DFT results

1. Mo2SiP (space group Pmc21), 1 + 1 superlattice: PET-OMAD-S (machine-learned potential) bulk modulus B 202 GPa
2. IrRhCo8 (space group P21/m), 2 + 2 superlattice: PET-OMat-S (machine-learned potential) bulk modulus B 164 GPa
3. bcc Mo: r²SCAN bulk modulus B 272 GPa [lab value: bulk modulus = 261 GPa (fiber)]
4. In2AsP (space group P4/mmm, tetragonal), superlattice with 1/1 periodicity: MACE-MPA-0 (machine-learned potential) bulk modulus B 71 GPa
5. BaCoRhAs2 (space group I-4m2, tetragonal): PET-OMat-S (machine-learned potential) bulk modulus B 62 GPa
6. TaMoIr4Co2 (space group C2, monoclinic), superlattice with 2/2 periodicity: PET-OMat-S (machine-learned potential) bulk modulus B 284 GPa
7. TaNbCrMoC2 (space group P3m1, trigonal), superlattice with 1/1 periodicity: PET-OMat-S (machine-learned potential) bulk modulus B 228 GPa
8. WMoRu2 (space group P4/mmm, tetragonal): PET-OMat-S (machine-learned potential) bulk modulus B 275 GPa